Calculated properties

| Compound | Case | Method | Remark | Result |
|---|---|---|---|---|
| amorphous In-Zn-O with In:Zn = 1:2 | O atom (bonded to 2 In and 2 Zn; 2.55 Å from the defect) at two interstitial H from a split H2 (charge 0; as one H on metal and a hydroxyl; the metals nearest to either H are Zn at 1.6 Å, Zn at 2.4 Å, Zn at 2.4 Å, Zn at 2.5 Å and In at 2.6 Å) | DFT-r2SCAN | such values missed their lab check; a learned potential made the glass | ¹⁷O QCC (C_Q) 1.72 MHz; EFG asymmetry parameter η 0.39 |
| amorphous In-Ga-Zn oxide (In:Ga:Zn = 1:3:6) | O atom (bonded to 3 Zn; 2.80 Å from the defect) at an O vacancy holding one H (charge -1; as H on metal; the missing O was bonded to 1 Ga and 3 Zn; nearest metals Zn at 1.5 Å, Ga at 1.7 Å, Zn at 2.0 Å, Zn at 2.3 Å and Ga at 3.4 Å) | HSE06 on r2SCAN geometries | such values missed their lab check; a learned potential made the glass; metals trap two of the electrons, and in HSE06 such forms are almost never as stable as charge +1 | ¹⁷O QCC (C_Q) 4.56 MHz |